When IrS4 (space group P21/c) is calculated with r2SCAN meta-GGA, the computed band gap is 0.00 eV.